r2SCAN gives MoRh₃Pt₁₂ (No. 123) a bare plasma frequency ωpl of 4.46 eV, an rms electron group velocity at EF of 2.91 ×10⁵ m/s, an electrical resistivity times electron MFP of 8.34 ×10⁻¹⁶ Ω m², a smallest principal plasma frequency of 3.29 eV, a max. plasma freq. of 4.94 eV and a product of resistivity and electron mean free path along the most favourable axis of 7.09 ×10⁻¹⁶ Ω m².
r2SCAN+rVV10 predicts that Rb₃AcTh₂Te₆ (No. 12) has a bare plasma frequency ωpl of 2.03 eV, an rms electron group velocity at EF of 3.26 ×10⁵ m/s, an electrical resistivity times electron MFP of 39.9 ×10⁻¹⁶ Ω m², a smallest principal plasma frequency of 1.07 eV, a max. plasma freq. of 2.40 eV and a product of resistivity and electron mean free path along the most favourable axis of 28.5 ×10⁻¹⁶ Ω m².